zirconium tantalum titanium silicide (ZrTaTiSi₆) (P2); r2SCAN; average distance from the Ti site to its 10 nearest neighbors: 2.715 angstrom